Calculated properties

formula  space group  theory  remark  formation energy referenced to the Cm phases of Nb3AsP2 and Ta3AsP2 [meV atom⁻¹]
monoclinic TaNb2AsP2  Cm, monoclinic  WC  doubtful: it includes the strain energy of another functional's geometry  0.573